First-principles data

Si dangling bond (Ge, O, Si back bonds) near the interface in HfO₂/SiO₂/Si₀.₅Ge₀.₅(001) strained to match Si, 0.4 Å into the Si0.5Ge0.5 from interface 4, the lower (001) face of Si0.5Ge0.5 against SiO2, total charge 0, reaction: Si-H + H′2 → Si-H′ + HH′ by RPBE (remark: one path at one site in one model; the same calculation in HSE06 missed its lab check) => E_rel of the initial state (ref. charge-neutral passivated site alone and free H₂) 0.10 eV, transition-state energy relative to the isolated neutral passivated site and gas-phase H₂ 2.39 eV